Q: What does GGA-PBEsol give for trigonal C1 Ga1 Hf1 Ta1 (P-3m1) ((11-20) in-plane biaxial strain of +1%, no out-of-plane cell relaxation)?
A: The calculated band gap is 0.0 eV.